## Ba3Nb2O8 in R-3
r2SCAN results
net spin moment: 0.0 μ_B/atom

## B-phase VO2
HSE06 results
remark: the magnetic order is undecided
net spin moment: 0.0 μ_B/atom

## orthorhombic Mg2AsN3 in Cmc21, no. 36
r2SCAN results
net spin moment: 0.0 μ_B/atom

## tetragonal YNb2Ga4 in I4/mmm, no. 139
r2SCAN results
net spin moment: 0.0 μ_B/atom

## monoclinic MgVSi2O6 in C2/c, no. 15
BEEF-vdW results
net spin moment: 0.0 μ_B/atom

## trigonal Lu3SeS2 in P-3m1, no. 164
r2SCAN results
net spin moment: 0.0 μ_B/atom

## monoclinic Cu2Mn3O8 in C2/m, no. 12
HSE06 results
net spin moment: 0.5 μ_B/atom

## monoclinic Y2Pd5Au5 in C2/m, no. 12
r2SCAN results
net spin moment: 0.0 μ_B/atom

## SrSmAlO4 in I4mm
r²SCAN+rVV10 results
remark: 4f moments left out
net spin moment: 0.0 μ_B/atom

## tetragonal TaRh4Al5 in P4/mmm, no. 123
r2SCAN results
net spin moment: 0.0 μ_B/atom

## orthorhombic Sc4NiCuSi6 in Fmm2, no. 42
r2SCAN results
net spin moment: 0.0 μ_B/atom

## orthorhombic Hf11TiO12N8 in Pmm2, no. 25
r2SCAN results
net spin moment: 0.0 μ_B/atom

## monoclinic Mg6SeS5 in C2/m, no. 12
r²SCAN+rVV10 results
net spin moment: 0.0 μ_B/atom

## monoclinic Y2MoO6 in C2/c, no. 15
r²SCAN+U results
net spin moment: 0.0 μ_B/atom

## La2Rh6B in Fm-3m
r2SCAN results
net spin moment: 0.0 μ_B/atom

## monoclinic ZnV2O6 in C2/m, no. 12
HSE06 results
net spin moment: 0.0 μ_B/atom

## rhombohedral Mg15BeSn16O48 in R3, no. 146
r²SCANh results
net spin moment: 0.0 μ_B/atom

## Ag3InF7 in C2/c
r²SCAN+rVV10 results
net spin moment: 0.0 μ_B/atom

## monoclinic CuPdAsSe2 in P21/c, no. 14
r2SCAN results
net spin moment: 0.0 μ_B/atom

## rhombohedral LuBi(BO3)2 in R-3, no. 148
r²SCAN+rVV10 results
net spin moment: 0.0 μ_B/atom

## rhombohedral KScSe2 in R-3m, no. 166
HSE06 results
net spin moment: 0.0 μ_B/atom

## Hg7Cd24AuTe32 in P-42m
r²SCAN+rVV10 results
net spin moment: 0.0 μ_B/atom

## V(SH)S in Pm
r2SCAN results
remark: the magnetic order is undecided
net spin moment: 0.0 μ_B/atom

## Rb2Al2Sb3 in Pbca
r²SCAN+rVV10 results
net spin moment: 0.0 μ_B/atom